First-principles data

Q: What does ωB97M-V//ωB97X-D3(BJ) give for C₂F₅Br → C₂F₅ + Br (gas phase) (parent molecule: bromopentafluoroethane) (remark: not checked against measurements)?
A: The D_0 is 2.89 eV.

Q: What does r²SCAN-D4//ωB97X-D3(BJ) give for ZrOCl₂ → ZrCl₂ + O (gas phase) (remark: not checked against measurements)?
A: The D_0 is 7.56 eV.